At the r2SCAN+rVV10 level, bismuth copper oxysulfide (P4/nmm) shows a formation energy from the elements of -0.8 eV/atom. At the r2SCAN+U level, dimolybdenum trioxide (Pbcn) shows a formation energy from the elements of -1.9 eV/atom. At the DFT-r2SCAN level, IrBO3 (R-3c) shows a formation energy from the elements of -1.6 eV/atom. At the DFT-r2SCAN level, PmCu2BS4 (P3121) shows a formation energy from the elements of -1.0 eV/atom.